With r2SCAN+rVV10, we obtain for Cs3NaCuSiAs3 in P-6 a volume of 30.9 Å³ per atom.
Calculations on the (010) surface of CaSnW2O8 in C2 with r2SCAN+U yield a surface energy of 0.41 J/m².
Calculations on Ba3P in P-31m, no. 162 with r2SCAN+rVV10 yield a spin polarisation of the current, negative for the minority spin of 0.00 %, a root-mean-square Fermi velocity of 2.64 10⁵ m/s, a lowest plasma frequency of any direction of 1.76 eV, a resistivity times mean free path of 38.5 10⁻¹⁶ Ω m², a resistivity times mean free path, along the best axis of 38.4 10⁻¹⁶ Ω m² and a resistivity times mean free path, along the worst axis of 38.7 10⁻¹⁶ Ω m².
With r2SCAN+rVV10, we obtain for PdSnTe in P213, no. 198 a bulk modulus of 91 GPa.
With r2SCAN, we obtain for KGeO(PO4) in Pna21 a density of 3.69 g/cm³, an energy above competing phases of -24 meV/atom and a cohesive energy of 5.03 eV/atom.
Calculations on the (30-31) surface plane of SrCo2Ga3Al6 in P6/mmm, no. 191 (no spin) with r2SCAN yield a surface energy of 1.33 J/m².
With DD-r2SCANH, we obtain for V2O5 in P4, no. 75 an excess of the least direct gap over the band gap by DD-r2SCANH of 0.01 eV.
Calculations on Li3VO4 in Pmn21, no. 31 with r2SCAN+rVV10 yield a magnetic moment of 0.00 μB per atom.
With QSGW, we obtain for brookite (TiO2) a calculated band gap of 4.78 eV. In experiments on it, the band gap is 3.2 eV (brookite, approximate).
Calculations on Pt2TeSe2 in R-3m, no. 166 (spin-orbit: if heavy) with the bands' velocities (r2SCAN, with PBEsol's spin-orbit correction) yield a plasma energy in r2SCAN, with any correction for spin-orbit coupling of 2.36 eV.
Calculations on Zn3Ru8Te19 in Pmn21, no. 31 with r2SCAN+rVV10 yield a volume of 23.6 Å³ per atom.
Calculations on PbSiF6 in P2/c with r2SCAN+rVV10 yield a magnetic moment of 0.00 μB per atom.
With r2SCAN+DMFT at 600 K with a fixed double counting, paramagnetic, with an assumed rate for phonons, we obtain for Dy4CrMn3BeB15 in Pm, no. 6 (double counting: fixed, bands: r2scan, kelvin: 600) a resistivity at 600 K by DMFT of 299 μΩ cm.
With r2SCAN+rVV10, we obtain for K3InSb2 in Ibam, no. 72 a magnetic moment of 0.00 μB per atom.
Calculations on V4PtB4 in Immm, no. 71 with r2SCAN (remark: the magnetic order is undecided) yield a magnetic moment of 0.00 μB per atom.
With DD-r2SCANH with spin-orbit coupling, we obtain for BeAl2HfN4 in Pc, no. 7 an excess of the least direct gap over the band gap by DD-r2SCANH of 0.00 eV.